Formula  Symmetry  Case  Method  Resistivity at 300 K of a square wire 8 nm wide in r2SCAN, with any correction for spin-orbit coupling [μΩ cm]
CrB-type NbB  -  spin-orbit: if heavy  r2SCAN meta-GGA  24.0
YSc2Al9  #123  spin-orbit: if heavy  r2SCAN meta-GGA  27.2
NiPdCu6Be  I4mm  spin-orbit: if heavy  r2SCAN meta-GGA  13.3
TiAlSi  #63  spin-orbit: if heavy  r2SCAN meta-GGA  18.4
Mg2TiAlB8  #47  spin-orbit: if heavy  r2SCAN meta-GGA  34.9
Sc4TiN4  #87  spin-orbit: if heavy  r2SCAN meta-GGA  50.3
Ni2AsSe  #187  spin-orbit: if heavy  r2SCAN meta-GGA  36.2
Na3Be3GeAs2  P-62m  spin-orbit: if heavy  r2SCAN meta-GGA  65.2
ScRh2In  #123  spin-orbit: if heavy  r2SCAN meta-GGA  41.2
Cu4ZnAl  #38  spin-orbit: if heavy  r2SCAN meta-GGA  12.2
MgZr2H6  #164  spin-orbit: if heavy  r2SCAN meta-GGA  25.2
Ti2CdN  P63/mmc  spin-orbit: if heavy  r2SCAN meta-GGA  33.2